Task: estimate the r²SCAN+rVV10 on r²SCAN geometries result for an excess Au atom in non-crystalline La2O3 (Fermi level at mid-gap) (remark: not checked against measurements; a learned potential made the glass).
Answer: lowest-energy charge state 1 e

Task: estimate the DFT-r2SCAN result for an excess Ru atom in non-crystalline Y2O3 (Fermi level at mid-gap) (remark: not checked against measurements; a learned potential made the glass).
Answer: lowest-energy charge state 2 e

Q: What does DFT-r2SCAN give for an excess Mo atom in non-crystalline Sc2O3 (Fermi level at mid-gap) (remark: not checked against measurements; a learned potential made the glass)?
A: The lowest-energy charge state is 4 e.

Q: What does HSE06 on r²SCAN geometries give for Si on Ga's site at the Ga core of the 30° Shockley partial in GaP (F-43m) (Burgers vector 1/6⟨112⟩, line along ⟨110⟩, glide plane (111), core structure: glide set, with its core atoms paired along the line, one defect per 15.4 Å of line) (remark: not checked against measurements)?
A: The thermodynamically stable defect charge state at the core, midgap Fermi level is 1 e and the equilibrium charge state q in the bulk for E_F = E_VBM + E_g/2 is 1 e.

Task: estimate the HSE06 on r²SCAN geometries result for an excess Rh atom in non-crystalline Y2Si2O7 (Fermi level at mid-gap) (remark: not checked against measurements; a learned potential made the glass).
Answer: lowest-energy charge state 1 e

Task: estimate the r²SCAN+rVV10 on r²SCAN geometries result for an extra La atom in amorphous Na2Si2O5 (Fermi level at mid-gap) (remark: not checked against measurements; a learned potential made the glass).
Answer: lowest-energy charge state 3 e

Q: What does DFT-r2SCAN give for an extra Ca atom in amorphous In2O3 (Fermi level at mid-gap) (remark: not checked against measurements; a learned potential made the glass)?
A: The lowest-energy charge state is 2 e.

Task: estimate the HSE06 on r²SCAN geometries result for Be_Si substitutional defect at a 90° Shockley partial with Si core in C1 Si1 (F-43m, No. 216) (Burgers vector 1/6⟨112⟩, line along ⟨110⟩, glide plane (111), core structure: glide set, with the double-period reconstruction, one defect per 12.3 Å of line) (remark: not checked against measurements).
Answer: thermodynamically stable defect charge state at the core, midgap Fermi level 0.00 e, equilibrium charge state q in the bulk for E_F = E_VBM + E_g/2 -1 e, +2/+1 charge-state transition energy at the dislocation core, referenced to the bulk valence band edge 0.91 eV, +1/0 charge-state transition energy at the dislocation core, referenced to the bulk valence band edge 0.92 eV, (0/-1) transition level above the bulk valence band maximum for the defect in bulk material 0.25 eV and (-1/-2) transition level above the bulk valence band maximum for the defect in bulk material 1.24 eV

Q: What does PBEsol on r²SCAN geometries give for an extra Ag atom in amorphous sp²-bonded BN (Fermi level at mid-gap) (remark: not checked against measurements; the glass is a bond-switching model; the cell was lower at charge 0, which isn't counted)?
A: The lowest-energy charge state is 1 e.

Q: What does HSE06 on r²SCAN geometries give for Bi_As substitutional defect at a 90° Shockley partial with As core in As1 Ga1 (F-43m, No. 216) (Burgers vector 1/6⟨112⟩, line along ⟨110⟩, glide plane (111), core structure: glide set, with the double-period reconstruction, one defect per 16.0 Å of line) (remark: not checked against measurements)?
A: The thermodynamically stable defect charge state at the core, midgap Fermi level is 0.00 e, the equilibrium charge state q in the bulk for E_F = E_VBM + E_g/2 is 0.00 e and the 0/-3 charge-state transition energy at the dislocation core, referenced to the bulk valence band edge is 0.96 eV.

Task: estimate the HSE06 on r²SCAN geometries result for the Al vacancy at the As core of the 90° Shockley partial in AlAs (F-43m) (Burgers vector 1/6⟨112⟩, line along ⟨110⟩, glide plane (111), core structure: glide set, with the double-period reconstruction, one defect per 16.1 Å of line) (remark: not checked against measurements).
Answer: thermodynamically stable defect charge state at the core, midgap Fermi level -3 e, equilibrium charge state q in the bulk for E_F = E_VBM + E_g/2 -2 e, (+3/+1) transition level above the bulk valence band maximum for the defect in bulk material 0.50 eV, (+1/-1) transition level above the bulk valence band maximum for the defect in bulk material 0.79 eV, (-1/-2) transition level above the bulk valence band maximum for the defect in bulk material 1.03 eV and (-2/-3) transition level above the bulk valence band maximum for the defect in bulk material 1.37 eV

Q: What does DFT-r2SCAN give for an excess Ti atom in non-crystalline Al3O3N (Fermi level at mid-gap) (remark: not checked against measurements; a learned potential made the glass)?
A: The lowest-energy charge state is 3 e.

Q: What does HSE06 on r²SCAN geometries give for the Se vacancy at the Zn core of the 30° Shockley partial in ZnSe (F-43m) (Burgers vector 1/6⟨112⟩, line along ⟨110⟩, glide plane (111), core structure: glide set, unreconstructed, one defect per 16.0 Å of line) (remark: not checked against measurements)?
A: The thermodynamically stable defect charge state at the core, midgap Fermi level is 0.00 e, the equilibrium charge state q in the bulk for E_F = E_VBM + E_g/2 is 2 e, the +2/0 charge-state transition energy at the dislocation core, referenced to the bulk valence band edge is 0.75 eV, the 0/-2 charge-state transition energy at the dislocation core, referenced to the bulk valence band edge is 1.62 eV and the (+2/0) transition level above the bulk valence band maximum for the defect in bulk material is 1.40 eV.

Task: estimate the HSE06 on r²SCAN geometries result for Cd substituting for Zn at an undissociated basal screw dislocation in O1 Zn1 (P63mc, No. 186) (Burgers vector 1/3⟨11-20⟩, line along ⟨11-20⟩, core structure: shuffle set, in the middle of a six-membered ring, one defect per 12.9 Å of line) (remark: not checked against measurements).
Answer: thermodynamically stable defect charge state at the core, midgap Fermi level 0.00 e and equilibrium charge state q in the bulk for E_F = E_VBM + E_g/2 0.00 e

Task: estimate the DD-PBE0 on r²SCAN geometries result for an extra La atom in amorphous Ta3N5 (Fermi level at mid-gap) (remark: not checked against measurements; a learned potential made the glass).
Answer: lowest-energy charge state 3 e

Q: What does HSE06 on r²SCAN geometries give for an excess Ti atom in non-crystalline Ga2O3 (Fermi level at mid-gap) (remark: not checked against measurements; a learned potential made the glass)?
A: The lowest-energy charge state is 4 e.